DFT results

formula; case; functional; remark; (+2/0) charge transition level above the VBM of amorphous InGaZnO4 [eV]
missing O atom near the interface of amorphous Al2O3 with amorphous InGaZnO4; 0.2 Å from interface 1 in a-InGaZnO4, coordinated by 1 Al, 1 Ga and 1 Zn; TASK; "one site in one model; the glass itself may hold the carrier; a lower structure may be missing; the same calculation in HSE06 missed its lab check"; 1.76